According to RPBE, a (001)-oriented Nb3 Se2 surface [I4/mmm, tetragonal] has an energy of hydrogen adsorption with the revised Perdew–Burke–Ernzerhof (RPBE) functional of 0.67 eV, an energy of oxygen adsorption with the revised Perdew–Burke–Ernzerhof (RPBE) functional of 1.89 eV and a hydrogen adsorption energy minus oxygen adsorption energy calculated with the RPBE functional of -1.22 eV.